Calculated properties

Task: estimate the DFT (PBEsol) result for rutile TiO2 with 1 Er for Ti and 1 interstitial H in 8 formula units (lowest arrangement found, stress-free, space group P1, the ideal rutile cell's axes a ≤ b, single domain at 0 K and fixed strain) (remark: the same calculation in r2SCAN+rVV10 missed its lab check; the cell is polar, so this may be a frozen ferroelectric's response; undoped rutile TiO2 comes out much too soft).
Answer: effective dielectric constant along the c axis over a ±1 MV/cm field range 81.1, change in c-axis polarization on applying 1 MV/cm along c with the stiffer polarity 6.84 μC cm⁻², electrostatic energy density stored under a c-axis field of 1 MV/cm in the stiffer sense 3.37 J/cm³, polarization change ΔP from 0 to 1 MV/cm along the softer of the ±c directions 7.34 μC cm⁻² and stored energy density at 1 MV/cm along c (softer field polarity) 3.70 J/cm³

Task: estimate the rev-vdW-DF2 on r2SCAN+rVV10 geometries result for one Ar atom in vitreous Al2SiO5 (bottleneck geometry for a single cell: centre to nearest atom of the empty glass 1.62 Å, ring composition 3 Al, 3 Si and 6 O, shortest guest–glass separation Ar···O 2.43 Å) (remark: not checked against measurements; a learned potential made the glass; bonds of the glass change).
Answer: overall permeation barrier along the optimal minimum-energy path (MEP) through the glass, referenced to the isolated gas species 3.11 eV and migration barrier from the lowest-energy site to the highest saddle point on the most favorable path through the glass 3.26 eV

Q: What does PBEsol (partly with r2SCAN force constants) + T-matrix and Boltzmann transport give for a substitutional Ca impurity (Ca_Ge) in diamond-cubic germanium (net charge -2, off-centre Ca in the optimised geometry, akin to an interstitial with an adjacent vacancy, scattering by mobile carriers omitted) (remark: the same calculation in r2SCAN missed its lab check on dopants that give free carriers; from a small supercell, whose images affect the defect strongly; the host's gap nearly or wholly closes in this functional; rough, as an atom is too loosely held to be harmonic; sensitive to a small gap between the defect's levels)?
A: The defect density required to reduce the lattice thermal conductivity by 10% at 300 K is 2.7e+18 per cm³ and the defect density required to reduce the lattice thermal conductivity by 50% at 300 K is 4.7e+19 per cm³.

Q: What does HSE06 (partly with r2SCAN force constants) + T-matrix and Boltzmann transport give for In on C's site in C (Fd-3m) (charge +1, 2 unpaired electrons, no free-carrier scattering, 1e20 defects/cm³) (remark: the same calculation in r2SCAN missed its lab check on dopants that give free carriers; leaves out scattering by the defect's spin or reorientation; rough, as its spin state depends on the k-points)?
A: The average defect scattering rate of 4 THz phonons from mass contrast alone is 5.2 ns⁻¹, the average defect scattering rate of 6 THz phonons from mass contrast alone is 81 ns⁻¹, the average defect scattering rate of 8 THz phonons from mass contrast alone is 940 ns⁻¹, the average defect scattering rate of 12 THz phonons from mass contrast alone is 120 ns⁻¹, the average defect scattering rate of 16 THz phonons from mass contrast alone is 62 ns⁻¹ and the average defect scattering rate of 24 THz phonons from mass contrast alone is 75 ns⁻¹.

Task: estimate the r2SCAN meta-GGA result for rock salt GaN with Zn on 16.7% of the cation sites and Hf on 16.7% of the cation sites (stress-free, one quasi-random Ga32Zn8Hf8N48 cell) (remark: the same calculation in r2SCAN+rVV10 missed its lab check).
Answer: ΔE vs. wurtzite (B4) 575.6 meV per formula unit

Q: What does r2SCAN+rVV10//rev-vdW-DF2 give for the reaction Ru(EtCp)2(g) + 37/2 O2(g) → Ru(s) + 14 CO2(g) + 9 H2O(g) (remark: this method missed its lab check, putting depositions too far uphill)?
A: The electronic energy change of the reaction, ΔE is -75.22 eV, the free energy change of the reaction at 200 °C, 1 bar of each gas is -76.87 eV, the free energy change of the reaction at 300 °C, 1 bar of each gas is -77.30 eV and the free energy change of the reaction at 400 °C, 1 bar of each gas is -77.75 eV.

Task: estimate the binary-encounter-Bethe (BEB) theory on Hartree-Fock orbitals with an ωB97M-V threshold result for gaseous HfCl2Br (name: bromodichlorohafnium) (remark: not checked against measurements; Hartree-Fock's electronic state may differ from DFT's).
Answer: ⟨σ_ion v⟩ for Maxwellian electrons at kT_e = 2 eV 4.3e-16 m³/s, ⟨σ_ion v⟩ for Maxwellian electrons at kT_e = 3 eV 3.3e-15 m³/s, ⟨σ_ion v⟩ for Maxwellian electrons at kT_e = 5 eV 2.1e-14 m³/s and ⟨σ_ion v⟩ for Maxwellian electrons at kT_e = 10 eV 1e-13 m³/s

Q: What does r2SCAN meta-GGA give for SiGe (F-43m) with B replacing 1.56% of the Si atoms (3.7×10²⁰ cm⁻³) (ordered alloy, periodically repeated neutral dopants, lattice constants fixed at the undoped r2SCAN values, no SOC) (remark: not checked against measurements)?
A: The v_doped/v_undoped (band velocity at the Fermi surface, supercell folding corrected) is 1, the Bloch spectral weight of the unfolded band at the Fermi level EF is 99 %, the fraction of the band's weight on boron at the Fermi surface is 1.0 % and the Fermi-surface band character from the original atom on the dopant site, before substitution is 0.6 %.

Task: estimate the ωB97M-V//ωB97X-D3(BJ) result for the gas-phase dissociation ScCl3(NCMe)⁺ → ScCl2(NCMe)⁺ + Cl (NCMe: acetonitrile) (remark: not checked against measurements).
Answer: energy of dissociation at 0 K 1.26 eV

Task: estimate the HSE06 on r2SCAN geometries result for Hg solute atom at an Zn lattice site, coherent TB on (111), in zinc telluride (F-43m) (twinned by rotation, not reflection, net charge 0) (remark: not checked against measurements).
Answer: E_seg at the site nearest the fault plane, negative for binding -0.012 eV

Task: estimate the scalar-relativistic ωB97M-V result for the Ne + Ca system (two neutral atoms in free space) (zero of energy at infinitely separated atoms, lowest electronic state obtained) (remark: not checked against measurements).
Answer: interaction energy at a separation of 0.9 Å 71.36 eV, interaction energy at a separation of 1 Å 49.39 eV, interaction energy at a separation of 1.1 Å 34.42 eV, interaction energy at a separation of 1.2 Å 23.62 eV, interaction energy at a separation of 1.3 Å 15.89 eV and interaction energy at a separation of 1.4 Å 10.55 eV

Task: estimate the B3LYP-D4/C-PCM with 12 explicit outer waters result for aqueous [CrCl(OH)(H2O)4]⁺ (octahedral, quartet).
Answer: av. Cr–Cl bond distance 2.348 Å, average Cr–O distance to the hydroxo ligands 1.919 Å, average Cr–OH₂ bond length 2.040 Å, no. of H-bonds donated to outer H₂O 9 and number of H-bonds accepted by the solute from the outer waters 5